First-principles data

Calculations on ZnAlSbTe in Pmc2₁ (temperature: 300) with r2SCAN yield a c-axis lattice thermal conductivity at 300 K from the Boltzmann transport equation with r2SCAN of 11.77 W m⁻¹ K⁻¹. Calculations on zinc-blende gallium phosphide (temperature: 300, grain: 1) with r2SCAN yield a c-axis lattice thermal conductivity at 300 K from the Boltzmann transport equation with r2SCAN of 102.07 W m⁻¹ K⁻¹. As measured, GaP (F-43m) has a thermal conductivity of 0.8 W/(cm K). With r2SCAN, we obtain for SrMg₂N₂ in P-3m1 (temperature: 300) a c-axis lattice thermal conductivity at 300 K from the Boltzmann transport equation with r2SCAN of 7.99 W m⁻¹ K⁻¹. With r2SCAN, we obtain for Mg₃SeS₂ in P-3m1 (temperature: 300) a c-axis lattice thermal conductivity at 300 K from the Boltzmann transport equation with r2SCAN of 5.12 W m⁻¹ K⁻¹.